Computed values

| crystal | symmetry | theory | result |
|---|---|---|---|
| BaNi2Al2 | P4/nmm | r²SCAN | wavelength (dip in reflectance) 420 nm; reflectance (dip in reflectance) 42 % |
| LiCu6Al6 | Immm | r²SCAN | absorption of a small sphere in water (400 to 700 nm) 12 μm²/μm³; absorption of a small sphere in water (700 to 1350 nm) 3.2 μm²/μm³ |
| Zr3O | P6322 | r²SCAN | bulk modulus 141 GPa |
| MnScO3 | P21/c | r2SCAN+U shifted to the HSE06 gap | calculated onset above band gap 0.06 eV; onset of direct absorption at 10 per μm 3.31 eV; direct absorption at 589 nm 0.00 per μm; efficiency of an ideal solar cell 0.5 μm thick by direct absorption 12.1 % |